Calculated properties

r2SCAN+rVV10 run on α-cristobalite SiO₂(101) precovered with 4.9 F/nm², with 1.8 O/nm² each then replaced by 2 F, 1.63 nm² cell finished: modification-induced vacuum level shift, measured against the potential deep inside the slab = 0.09 eV